DFT results

We ran rev-vdW-DF2 on H₂ adsorbed on Rh(211) precovered with hexafluoroacetylacetonate at 2.2 per nm² (1.78 nm² cell, hfac: hexafluoroacetylacetonate) (remark: it may split as it lands; the search may have missed a lower arrangement of the layer) and found that its net charge of the adsorbed species by Bader analysis is 0.05 e, its adsorption-induced work function shift Δφ is -0.12 eV and its maximum harmonic vibrational wavenumber of the adsorbate is 2420 cm-1.